{"formula": "Zn diffusion along the Σ5 (210)[001] symmetric tilt grain boundary in fcc Cu", "xc": "r²SCAN", "remark": "this method missed its lab check", "migration barrier of the pair of substitutional Zn and a vacancy on Cu sites (along [1-20]) [eV]": 0.53, "migration barrier of the Zn interstitial or interstitialcy (along [001]) [eV]": 0.65}